DD-PBE0 on r2SCAN geometries gives one additional Mo atom in an amorphous SiO2 network carrying one OH group per six Si atoms (q = +1, mean over supercells) (remark: not checked against measurements; the glass is a bond-switching model; a lower path may be missing; an electronic state is unsure; a saddle is unconfirmed) an energy barrier to migrate 10 Å from the most stable site of 3.17 eV.
HSE06 on r2SCAN geometries gives Mo interstitial in a-ZrO2 (q = 0, mean over supercells) (remark: not checked against measurements; a learned potential made the glass; an electronic state is unsure) an energy barrier to migrate 10 Å from the most stable site of 3.50 eV.
HSE06 on r2SCAN geometries gives an extra Ir atom in organosilicate glass (SiCOH) with CH2 as a quarter of its bridges (charge +1, mean over cells) (remark: not checked against measurements; the glass is a bond-switching model; a saddle is unconfirmed; a lower path may be missing) an energy barrier to migrate 10 Å from the most stable site of 3.87 eV.
PBEsol on r2SCAN geometries gives an extra Ge atom in amorphous La2O3 (charge +2, mean over cells) (remark: not checked against measurements; a learned potential made the glass; a saddle is unconfirmed; a lower path may be missing; the glass settles at the lowest site, which raises the barrier) an energy barrier to migrate 10 Å from the most stable site of 5.62 eV.
PBEsol on r2SCAN geometries gives an extra Ni atom in amorphous Zn2SiO4 (charge 0, mean over cells) (remark: not checked against measurements; a learned potential made the glass; charge or spin leaves the guest in some cells) an energy barrier to migrate 10 Å from the most stable site of 1.80 eV.
DD-PBE0 on r2SCAN geometries predicts that an extra Ta atom in amorphous Al2O3 (charge 0, mean over cells) (remark: not checked against measurements; a learned potential made the glass; an electronic state is unsure; a lower path may be missing) has an energy barrier to migrate 10 Å from the most stable site of 4.73 eV.
r2SCAN+rVV10 on r2SCAN geometries predicts that an added cobalt atom in amorphous SiOₓ at x = 1.75 (q = 0, mean over supercells) (remark: not checked against measurements; the glass is a bond-switching model) has an energy barrier to migrate 10 Å from the most stable site of 1.59 eV.
r2SCAN+rVV10 on r2SCAN geometries gives an interstitial Pt atom in amorphous hydrogenated silicon nitride, a-SiN:H, containing 20 at.% H (q = 0, mean over supercells) (remark: not checked against measurements; the glass is a bond-switching model) an energy barrier to migrate 10 Å from the most stable site of 3.40 eV.
HSE06 on r2SCAN geometries predicts that Ir interstitial in a-MgSiO3 (q = +1, mean over supercells) (remark: not checked against measurements; a learned potential made the glass) has an energy barrier to migrate 10 Å from the most stable site of 2.63 eV.
DD-PBE0 on r2SCAN geometries predicts that an extra Ti atom in amorphous AlN (charge +1, mean over cells) (remark: not checked against measurements; a learned potential made the glass; charge or spin leaves the guest in some cells; an electronic state is unsure; a lower path may be missing) has an energy barrier to migrate 10 Å from the most stable site of 3.68 eV.
r2SCAN+rVV10 on r2SCAN geometries gives an added rhodium atom in amorphous SiOₓ at x = 1.75 (q = 0, mean over supercells) (remark: not checked against measurements; the glass is a bond-switching model) an energy barrier to migrate 10 Å from the most stable site of 2.07 eV.
PBEsol on r2SCAN geometries predicts that Ca interstitial in a-Zn2SiO4 (q = +2, mean over supercells) (remark: not checked against measurements; a learned potential made the glass; a lower path may be missing) has an energy barrier to migrate 10 Å from the most stable site of 2.36 eV.
r2SCAN meta-GGA predicts that La interstitial in a-ZrSiO4 (q = +3, mean over supercells) (remark: not checked against measurements; a learned potential made the glass) has an energy barrier to migrate 10 Å from the most stable site of 3.22 eV.